Computed values

According to r2SCAN, a (11-20) film of RbTeF6 (about 8 Å thick (on the ordered crystal's own axes), with Br for the outermost F) has a WF of 7.04 eV.